Calculated properties

## Nb2MoRu (P4/mmm)
DFT (PBEsol) results
average DOS within approximately ±0.2 eV of the Fermi level: 0.438 states/eV per atom
average band velocity magnitude at EF: 5.750 10⁵ m/s
Voigt–Reuss–Hill shear modulus: 104.4 GPa
Young's modulus E in the Hill approximation: 274.7 GPa
C11: 376.7 GPa
C12: 209.4 GPa

## RhBaGe3 (I4mm)
DFT (PBEsol) results
average DOS within approximately ±0.2 eV of the Fermi level: 0.383 states/eV per atom
polarization-averaged intraband plasma energy: 3.915 eV
free-carrier plasma energy in the ab plane: 3.723 eV
ħω_p,c: 4.273 eV
directionally averaged resistivity–mean free path product: 20.49 10⁻¹⁶ Ω m²
ρλ figure of merit for basal-plane transport: 23.31 10⁻¹⁶ Ω m²